gas-phase reaction AlMe2(nPr) → AlMe2 + nPr
functional: a collision-limit estimate on ωB97M-V//PBE0-D3(BJ)
remark: not checked against measurements
log10 of an upper bound on the high-pressure rate constant in s⁻¹ (200 °C): -17.8
log10 of an upper bound on the high-pressure rate constant in s⁻¹ (300 °C): -11.4
log10 of an upper bound on the high-pressure rate constant in s⁻¹ (400 °C): -6.8

Si(100)-(2×1) with H-saturated dimers (1 H on each dimer Si), recoil ejection of Si from the surface, kick along the outward normal to the Si atom, which has 4 Si-Si bonds to the surface and lies 2.61 Å below the highest atom, 1.18 nm² cell at 0 K
functional: r2SCAN
remark: this method missed its lab check on differences between elements' cohesive energies
frozen-atom removal energy (to take neutral Si far away with every atom frozen): 9.10 eV

F2 on an amorphous Al2O3 film surface with [OH] = 7.2 nm⁻², coverage 0.90 per nm², intact
functional: RPBE-D3//r²SCAN+rVV10
remark: not checked against measurements; one small patch, and a learned potential made the glass; the surface is metastable, as it has a lower form; at best metastable, as a reacted form is lower in r2SCAN+rVV10
adsorption energy (negative if bound): -0.67 eV

amorphous In-Ga-Zn oxide (In:Ga:Zn = 3:1:2), O atom (bonded to 1 In, 1 Ga and 2 Zn at 1.90 to 2.32 Å), defect-free, quenched sample 3
functional: r²SCAN with semicore states
remark: such values missed their lab check; a learned potential made the glass
quadrupole coupling C_Q of ¹⁷O: -2.27 MHz

clean Mo(110) surface, reaction [C4H9S]* + InMe3 → Me* + [C4H9S]InMe2 (InMe3 = trimethylindium) at a full inhibitor layer of butanethiol (bound by BuSH → C4H9S* + ½ H2; 5.9 per nm²), 1.54 nm² cell, gas at 10 Pa
functional: transition-state theory on rev-vdW-DF2//r²SCAN+rVV10
remark: not checked against measurements; from a constrained structure, not a true saddle; the top may be a constrained point on the way into the layer; with estimated vibrations
Arrhenius activation energy of the reaction from the adsorbed state (250 °C): 3.14 eV
log10 of the rate constant of the reaction from the adsorbed state in s⁻¹ (250 °C): -18.2
log10 of the reaction probability per collision (250 °C): -32.0

bare amorphous InGaZnO4 substrate, surface Zn atom (bonded to 4 O; 1.4 Å below the adsorbate-free surface's top heavy atom) beside reacted SiH2I2 (split into H2ISi (on O) and I (on Zn)), coverage 0.86 per nm²
functional: PBEsol ΔSCF on r²SCAN+rVV10 geometries
remark: its lab check passed, but had no case like this; one small patch, and a learned potential made the glass; its calibration, in a metal, may not carry over; other products may be lower
core-level Zn 2p3/2 binding energy (from the vacuum level of the adsorbate-free surface, calibrated to one measured line): 1027.19 eV

amorphous oxide of In and Zn in the atomic ratio 1:1, In atom (bonded to 6 O; 2.43 Å from the defect) at interstitial H (charge -1; as a hydroxyl; nearest metals Zn at 2.0 Å, In at 2.4 Å, In at 2.7 Å, In at 2.7 Å and In at 3.0 Å)
functional: HSE06 on r²SCAN geometries
remark: such values missed their lab check, which had only other elements; a learned potential made the glass; metals trap two of the electrons, and in HSE06 such forms are almost never as stable as charge +1
quadrupole coupling C_Q of ¹¹⁵In: -73 MHz

Σ43 (335)[1-10] symmetric tilt grain boundary in bcc Ta
functional: PBEsol
remark: the same calculation in r2SCAN missed its lab check; a lower structure may exist; may depend on the cell's size
grain boundary energy: 0.976 J/m²

gas-phase reaction N(CH3)3 → CH3N(CH2)CH3 + H
functional: r²SCAN+rVV10//PBE0-D3(BJ)
remark: not checked against measurements
reaction enthalpy at 298 K: 366.0 kJ/mol

cubic ruthenium monoaluminide (Pm-3m), hydrogen trapped by the aluminum vacancy, H next to 1 Ru and 1 Al, one Ru atom moved from its own site to a site of Al
functional: PBEsol on rescaled r²SCAN geometries
remark: not checked against measurements; the lone vacancy reconstructs, with one Ru atom moved from its own site to a site of Al
binding energy of interstitial H to the vacancy (positive if they attract, without zero-point energy): 0.58 eV
binding energy of interstitial H to the vacancy (positive if they attract, with zero-point energy from r2SCAN): 0.64 eV

HfO2(-111) (monoclinic, hydroxylated, 2.3 terminal OH nm⁻² + 2.3 bridging OH nm⁻²), surface Hf atom (bonded to 6 O, and to O of the adsorbate; 1.6 Å below the adsorbate-free surface's top heavy atom) beside the adsorbed product of the step O-H* + O-Hf(OH)3* → (O)2Hf(OH)2* + H2O (earlier: HfCl4 binds at O-H and loses Cl as HCl, then H2O replaces the grafted group's Cl with OH, releasing HCl (three times)), coverage 0.76 per nm²
functional: HSE06 ΔSCF on r²SCAN+rVV10 geometries
remark: its lab check passed, but had no case like this; the product may have lower forms; less sure for a transition metal in a compound
core-level Hf 4f7/2 binding-energy shift (relative to the substrate's own line): 0.33 eV

gaseous BCl2I, name: dichloroiodoborane
functional: r²SCAN-D4//ωB97X-D3(BJ)
adiabatic ionization energy: 9.60 eV

the gas-phase reaction Pt(MeCp)Me3 → PtMe3 + MeCp
functional: a collision-limit estimate on PBE0-D3(BJ)
remark: not checked against measurements
log10 of an upper bound on the high-pressure rate constant in s⁻¹ (200 °C): -11.0
log10 of an upper bound on the high-pressure rate constant in s⁻¹ (300 °C): -5.4
log10 of an upper bound on the high-pressure rate constant in s⁻¹ (400 °C): -1.5

Al(111)/w-Al0.67Sc0.33N(0001)/Al(111) capacitor in short circuit, 8 cation planes thick, ordered alloy with zigzag chains of the rarer cation, fcc Al strained to fit the film, abrupt single-domain model, with 1/3 O added for each outermost cation at its top interface, at the top electrode
functional: RPBE on r²SCAN+rVV10 geometries
remark: the same calculation in r2SCAN+rVV10 missed its lab check; an electrode reconstructed; includes any change in the interface's bonding
change in the electron barrier on polarization switching (pointing away from the electrode minus toward it): 1.04 eV

SiCl on the (0001) surface of ruthenium
functional: rev-vdW-DF2
net Bader charge on the adsorbate: 0.38 e
work function change on adsorption (one adsorbate per 1.02 nm²): 0.10 eV
highest harmonic wavenumber of the adsorbate: 587 cm-1

eta2-CuAl
functional: HSE06
remark: not checked against measurements
ballistic conductance per area (across the (111) plane): 0.634 ×10¹⁵ S/m²
ballistic conductance per area (mean over all planes): 0.614 ×10¹⁵ S/m²

water-solvated [Bi(C6H5O7)(H2O)4] complex, capped trigonal prismatic, singlet, ligand bound by 1 alcohol O and 2 carboxyl O, protonated at carboxyl O; ligand, in any protonation state: citrate
functional: B3LYP-D4/C-PCM with 12 explicit outer waters
mean bond length from Bi to the ligand's alcohol O: 2.268 Å
mean bond length from Bi to the ligand's carboxyl O: 2.337 Å
mean bond length from Bi to water: 2.596 Å
number of hydrogen bonds donated to the outer waters: 8
number of hydrogen bonds accepted from the outer waters: 9

gas-phase reaction Hf(CH3)2Cp2 + SiF(OH)(OSiH3)2 → Hf(OSiF(OSiH3)2)(CH3)Cp2 + CH4, second reactant: a molecular model of a silanol beside a fluoride; surface modeled: silica
functional: ωB97X-D3(BJ)
Hf-O distance (new bond in the first product): 2.00 Å
Hf-O Mayer bond order (new bond in the first product): 0.84
Hirshfeld charge on the Hf in the first product: 0.59 e
H-C distance (new bond in the second product): 1.10 Å
H-C Mayer bond order (new bond in the second product): 1.00

amorphous oxide of In and Zn in the atomic ratio 2:1, O atom (bonded to 3 In and 1 Zn; to 3 In without the defect; 3.42 Å from the defect) at an O vacancy (charge +2; the missing O was bonded to 3 In and 1 Zn; nearest metals Zn at 1.9 Å, In at 2.3 Å, In at 2.6 Å, In at 2.7 Å and In at 3.2 Å)
functional: r2SCAN
remark: not checked against measurements; a learned potential made the glass; without the cell's charged background, about 0.2 eV higher per unit of positive charge; with the core hole its sign may differ
initial-state O 1s binding-energy shift (relative to its element's mean in the defect-free film): -0.21 eV
initial-state O 1s binding-energy shift (relative to the same atom without the defect): -0.02 eV

bare (110) face of NiAl, Cl atom (bonded to Mo) of intact adsorbed MoCl5, coverage 1.08 per nm²
functional: r²SCAN ΔSCF on r²SCAN+rVV10 geometries
remark: not checked against measurements; may be in another magnetic state
initial-state part of the Cl 2p3/2 shift (relative to Cl bonded to H in gaseous HCl, after adding the adsorbate-free surface's work function): -1.53 eV

Br-Ge(100) surface (2×1, 1 Br on each dimer atom), etch step (*Ge)GeBr3 → *GeBr + GeBr2(g) (GeBr2 leaving; once the site has reacted with 2 Br2), 1.28 nm² cell
functional: rev-vdW-DF2//r²SCAN+rVV10
remark: r2SCAN+rVV10 missed its lab check on desorption; includes the strain of a crowded layer; may include the relief of strain in an etched pit; other bonds change too
reaction energy (to the separated products): -0.33 eV
desorption energy of the gaseous product: 0.40 eV

isolated system of one neutral carbon atom and one neutral ruthenium atom, lowest electronic state found, classical scattering by the repulsive part of the potential, C striking Ru at rest, by laboratory energy
functional: scalar-relativistic r²SCAN
remark: not checked against measurements
nuclear stopping cross section (at 112 eV): 48.8 eV Å²
nuclear stopping cross section (at 336 eV): 91.0 eV Å²
nuclear stopping cross section (at 1119 eV): 146 eV Å²
nuclear stopping cross section (at 3357 eV): 193 eV Å²

gas-phase reaction CoMe(CO)4 → Co(CO)4 + Me
functional: ωB97M-V//PBE0-D3(BJ)
remark: unsure, as CCSD(T) disagrees
bond dissociation enthalpy at 298 K: 161.4 kJ/mol
Gibbs energy of reaction at 298 K and 1 bar: 110 kJ/mol
Gibbs energy of reaction at 500 K and 1 bar: 75 kJ/mol
Gibbs energy of reaction at 700 K and 1 bar: 40 kJ/mol

perovskite SrTiO3 with 1 Ba for Sr in 4 formula units, (110) film clamped to the lattice of SrRuO3, space group Pmm2, pseudocubic axes a ≤ b, single domain at 0 K and fixed strain
functional: LDA
remark: the same calculation in r2SCAN+rVV10 missed its lab check; functionals give different space groups; for one orientation of the dopants; seems to include a switch that may be irreversible; the cell is polar, so this may be a frozen ferroelectric's response; r2SCAN+rVV10 missed a lab check of how strain shifts anatase's soft mode; omits the quantum motion that keeps real SrTiO3 non-polar
polarization induced by 1 MV/cm (normal to the film, in the softer sense): 38.70 μC/cm²
energy density stored at 1 MV/cm (normal to the film, in the softer sense): 4.99 J/cm³